Simulation summary

[r2SCAN] Ti4AuGaC2 in P-6m2, neutral C vacancy, 32-atom cell, from the pure elements: E_form = 3.14 eV